First-principles data

Crystal  Functional  Remark  Formation energy (reference phases: Mo(s), HF(g), PH₃(g), H₂(g)) [eV]
Mo(PF₃)₄ adsorbed on Si-terminated t-MoSi₂(112)  optB88-vdW//rev-vdW-DF2  the same calculation in rev-vdW-DF2 missed its lab check; the surface itself rearranges  -9.33